DFT results

InBa2BSe5 [Pmc2_1, #26] / PBE / E_f: -1.1 eV/atom
Ba2C2S [P4/nmm, #129] / r²SCAN / E_f: -1.0 eV/atom
Mo2LuLiO8 [P2, #3] / r2SCANh / E_f: -2.5 eV/atom
Fe4NiLiO8 [C2/m, #12] / r2SCAN+U / E_f: -1.6 eV/atom